According to DFT-r2SCAN, a Ca–Ga defect pair (Ca_{Al}–Ga_{Al}) in α-alumina (charge -1, atom: Ca with 6 O at 2.08 to 2.29 Å, part of the defect) has a QTAIM atomic charge of Ca in the ground state of 1.50 e.
According to r2SCAN+rVV10, the reaction B-O + HBr → B-Br + H-O of one molecule with one B-O bond in Si₂₈B₆P₄O₇₅ model of BPSG with three B and two P for every 14 Si (local environment of one typical 1.35 Å bond: 3 O around the attacked B, 1 B and 1 Si around the departing O, with a 142° bond angle at the latter) (remark: this method missed its lab check on reaction energies; the glass is a bond-switching model) has a product-state energy with the free molecule plus empty glass as the zero of energy (negative = more stable) of 0.80 eV.